Computed values

We ran RPBE on rescaled PBEsol geometries on the Co impurity on the (110) surface of Mo [Im-3m, No. 229] (surface: vicinal (5 4 -1), unreconstructed, step direction: [1-11], terrace width: 11.5 Å, coverage: 1 Co per 8.1 Å of step, site: step-attached adatom) and found that its local magnetic moment on Co is 1.1 μB.
We ran optB86b-vdW on r²SCAN geometries on cobalt diffusion by exchange with a vacancy in MoP [P-6m2, No. 187] (on the P sublattice, in a pair with one P vacancy) and found that its local magnetic moment on Co in the most stable configuration is 0.85 μB.
We ran optB86b-vdW on r²SCAN geometries on cobalt diffusion by exchange with a vacancy in Ti5Si3 [P6_3/mcm, No. 193] (on the Ti sublattice, in a pair with one Ti vacancy) and found that its local magnetic moment on Co in the transition state is 0.0 μB.
We ran PBEsol on r²SCAN geometries on cobalt diffusion by exchange with a vacancy in Ti3SiC2 [P6_3/mmc, No. 194] (on the Si sublattice, in a pair with one Si vacancy) and found that its local magnetic moment on Co in the transition state is 0.0 μB.
When Co migration by the interstitial mechanism in Ti2AlC [P63/mmc] is calculated with HSE06 on r²SCAN geometries (remark: a hybrid on so coarse a k-mesh is unreliable in a metal), the local magnetic moment on Co in the most stable configuration is 1.62 μB.
When cobalt diffusion by exchange with a vacancy in TiAl3 [I4/mmm, No. 139] (on the Al sublattice, in a pair with one Al vacancy) is calculated with RPBE on r²SCAN geometries, the local magnetic moment on Co in the transition state is 1.29 μB.